| formula | symmetry | functional | result |
|---|---|---|---|
| Ti$_{3}$Mn$_{2}$Pt | No. 123 | r2SCAN | shortest Ti–Mn distance 2.52 Å; shortest Ti–Pt distance 2.73 Å |
| Ni4Ir2Pt3 | C2/m | r2SCAN | total magnetic moment per atom 0.6 μB per atom |
| ZrCr2CP | Cmcm | r2SCAN | average Bader charge of Zr 1.86 e; average Bader charge of Cr 0.71 e; average Bader charge of C -1.78 e; average Bader charge of P -1.51 e |
| Ru2FeGa | P4/mmm | r2SCAN | maximum local spin magnetic moment μ$_{spin}$ within a sphere 3.02 μ_B |
| ThOBr | No. 166 | r²SCAN+rVV10 | electron DOS effective mass 7.6 m₀; effective DOS N$_{c}$ (T = 300 K) 5.3e+20 cm⁻³; CB1–CB2 separation 0.11 eV; m$_{h}$* 2.6 m₀; m$_{h}$* (DOS) 11 m₀; N$_{v}$ at 300 K 8.7e+20 cm⁻³ |
| La6Ge2SeS3 | C2/m | r²SCAN+rVV10 | reflectance (λ = 450 nm) 28 %; reflectance (λ = 550 nm) 27 %; reflectance (λ = 633 nm) 31 %; reflectance (λ = 650 nm) 31 % |
| MoP$_{2}$O$_{7}$ | No. 14 | r²SCAN+U | molybdenum electric field gradient (V$_{zz}$) -12.8 ×10²¹ V/m²; asymmetry parameter of the electric field gradient at Mo 0.14; size of the Mo NMR quadrupolar coupling C$_{Q}$ 6.83 MHz; highest-frequency Mo NQR line 2.04 MHz |
| Sr$_{2}$RhAu$_{3}$In$_{4}$ | No. 115 | r2SCAN | volume-normalised absorption cross-section of a small spherical particle in water over 400–700 nm 27 μm²/μm³; volume-normalised absorption cross-section of a small spherical particle in water over 700–1350 nm 4.8 μm²/μm³ |
| Mg$_{8}$Ga$_{3}$Sn$_{2}$ | No. 65 | r2SCAN | Im ε$_{inter}$ at ħω = 0.5 eV 38; Im ε$_{inter}$ at ħω = 0.75 eV 14; Im ε$_{inter}$ at ħω = 1 eV 23; Im ε$_{inter}$ at ħω = 1.25 eV 33; Im ε$_{inter}$ at ħω = 1.5 eV 35; Im ε$_{inter}$ at ħω = 2 eV 32 |
| Ca$_{2}$CuN$_{2}$ | No. 139 | r2SCAN | E$_{f}$ -0.7 eV/atom |
| Ca$_{2}$RhGa$_{6}$ | No. 12 | r2SCAN | worst-axis ρ$_{0λ}$ 29.9 ×10⁻¹⁶ Ω m² |
| Mn$_{4}$Pd$_{5}$Ag | No. 47 | r2SCAN | worst-axis ρ$_{0λ}$ 45.1 ×10⁻¹⁶ Ω m² |